DFT results

Formula  Space group  Functional  Root mean square displacement (RMSD) of Sr along the crystallographic a axis at 298 K [Å]  rms displacement of Sr along the b axis at 298 K [Å]  rms thermal displacement of Sr atoms parallel to c at 298 K [Å]  Root mean square displacement (RMSD) of Fe along the crystallographic a axis at 298 K [Å]  rms displacement of Fe along the b axis at 298 K [Å]  rms thermal displacement of Fe atoms parallel to c at 298 K [Å]
double perovskite Sr2FeSbO6  P21/c, no. 14  r²SCAN+U  0.080  0.085  0.081  0.062  0.062  0.062